Computed values

Task: estimate the optB88-vdW//r2SCAN+rVV10 result for the reaction Ru(EtCp)* + H2 → RuH* + EtCpH on methylated amorphous SiO2 (a model of SiOCH), with 2.8 Si-CH3 and 1.4 OH per nm², carrying the product of O-H* + Ru(EtCp)2 → O-Ru(EtCp)* + EtCpH (A = 1.45 nm² per cell) (remark: not checked against measurements; one patch of a glass that a learned potential made; the precursor's own reaction is doubtful; the slab may have a lower form).
Answer: adsorbed-product state energy with respect to the isolated reactants 1.32 eV, reaction energy from the separated reactants to the separated products 3.49 eV, energy of the separated products relative to the separated reactants, with surface annealing 3.36 eV and product desorption energy 2.17 eV

Q: What does ωB97X-D3(BJ) give for gaseous MgMe(OH)⁻ (doublet, anion of: hydroxo(methyl)magnesium)?
A: The internuclear separation R(Mg–C) is 2.136 Å, the internuclear separation R(Mg–O) is 1.873 Å and the C–Mg–O valence angle is 128 degrees.